First-principles data

B-Nb2O5(001) surface [#15] (O-terminated, with O beneath, from the bulk band edges) was studied in HSE06, where its electron affinity equals 4.85 eV. In the lab, Nb2O5 (phase not stated) shows an electron affinity of 4.33 eV. Within r2SCAN+U, VCaO2(01-15) surface [#166] (terminated by half a layer of O, with half a layer of V, half a layer of O and Ca beneath, from the bulk band edges) is found to have an electron affinity of 1.15 eV. Within r2SCAN, IrYO4(001) surface [#14] (O-terminated, with Y beneath, from the bulk band edges) is found to have an electron affinity of 4.63 eV. Within r2SCAN+U, 9R-MnBaO3(01-12) surface [#166] (terminated by half a layer of O, with Ba beneath, from the bulk band edges) is found to have an electron affinity of 2.63 eV. MgSrGe(100) surface [#62] (Sr-terminated, with Mg beneath, from the bulk band edges) was studied in HSE06, where its electron affinity equals 1.53 eV. Within r2SCAN+U, the (201) surface of BaGdFe2O5 [Pmma] (ending in half a plane of Ba over 2 O, from the bulk band edges) is found to have an electron affinity of 1.65 eV. NbS4(010) surface [#15] (S-terminated, with 2 S beneath, from the bulk band edges) was studied in r2SCAN+rVV10, where its electron affinity equals 3.55 eV. The (100) surface of InAlN2 [Pmc21] (ending in AlN over InN, from the bulk band edges) was studied in r2SCAN, where its electron affinity equals 4.35 eV.